ωB97M-V without VV10//ωB97X-D3(BJ) run on gaseous Ag(PMe3), name: (trimethylphosphine)silver (remark: not checked against measurements) finished: isotropic static electronic polarizability = 21.5 Å³
r²SCAN + Landauer transport run on H at the (11-24)[1-100] symmetric tilt grain boundary in hcp Ru, interstitial solute, N/A = 3.1 nm⁻² (remark: this method missed its lab check on pure metals' clean boundaries; may not be converged) finished: ΔRA relative to the clean boundary = -0.034 fΩ m², specific resistance (resistance × area) = 0.709 fΩ m², average probability of electron reflection = 55.5 %, Landauer conductance per unit area = 0.7835 ×10¹⁵ S/m²
r2SCAN meta-GGA run on 3C-SiC in F-43m, interstitial N (remark: this charge state isn't settled) finished: Bader charge on N for defect charge state q = +1 = -1.79 e
DFT (PBEsol) run on SiO2 in No. 152, α-quartz structure, (10-11)[-12-10] shear, all other stress components relaxed (remark: not checked against measurements; the functionals may not fail in the same way; the indices depend on the axes' setting, which may be turned 180° about c from the usual one) finished: engineering shear strain at peak shear stress = 35 %
LAK on r²SCAN geometries run on non-crystalline In–Ga–Zn oxide with [In]:[Ga]:[Zn] = 4:1:1, Zn atom (neighbours O at 1.86, 1.93, 1.97 and 2.24 Å; nearest metal Zn at 2.99 Å; 4.04 Å from the defect) at interstitial H (charge 0; as H on metal; nearest metals Zn at 1.8 Å, Zn at 2.3 Å, Zn at 2.3 Å, Ga at 2.3 Å and Ga at 2.5 Å) (remark: a learned potential made the glass; the structure isn't a minimum in HSE06; the isotropic part lacks core polarization; this form is never the stable one in HSE06) finished: zinc-67 isotropic hyperfine constant = -4.8 MHz, smallest-magnitude principal component of the zinc-67 hyperfine interaction = -1.0 MHz, principal ⁶⁷Zn hyperfine coupling constant of intermediate magnitude = -5.5 MHz, principal ⁶⁷Zn hyperfine coupling constant of largest magnitude = -7.7 MHz
PBE0-D3(BJ)//ωB97X-D3(BJ) run on the gas-phase dissociation Ta(SiMe3)F4 → Ta(SiMe3)F3 + F (remark: not checked against measurements) finished: BDE at 0 K = 5.97 eV
ωB97M-V/C-PCM//B3LYP-D4 run on conversion of NH3 and SiH2(SiH3)2 to SiH2(NH2)(SiH3) and SiH4 in an aqueous medium, purely implicit solvation in pure water, undissociated molecules at 1 M (remark: checked against only a few measurements) finished: ΔG_rxn at 25 °C = -32.5 kJ/mol
scalar-relativistic r²SCAN run on isolated neutral Li–Be atom pair, energetically lowest electronic state obtained finished: energy of the highest occupied orbital at an internuclear distance of 2 Å = -2.99 eV, energy of the highest occupied orbital at an internuclear distance of 2.2 Å = -3.07 eV
ωB97M-V//ωB97X-D3(BJ) run on the gas-phase dissociation BHBr2 → BBr2 + H (remark: not checked against measurements) finished: BDE at 0 K = 4.46 eV
r2SCAN meta-GGA run on TiAlN2 in No. 141, F bound to the N vacancy, 3 Al and 3 Ti around the fluorine atom (remark: rough, from a coarse k-mesh) finished: relaxation volume = 3.9 Å³
r²SCAN+rVV10 on rescaled r²SCAN geometries run on TiSi2 in No. 70, Cl bound to the Ti vacancy (remark: not checked against measurements) finished: log₁₀ cv for 50% Cl trapping at 100 °C (cv in vacancies per host atom) = -37.4, log₁₀ cv for 50% Cl trapping at 400 °C (cv in vacancies per host atom) = -21.1, log₁₀ cv for 50% Cl trapping at 800 °C (cv in vacancies per host atom) = -13.5
HSE06 hybrid DFT run on an adatom of Sn on free-standing monolayer 2H-MoSe2 (remark: not checked against measurements) finished: E_f (q = 0) vs. α-Sn = 2.43 eV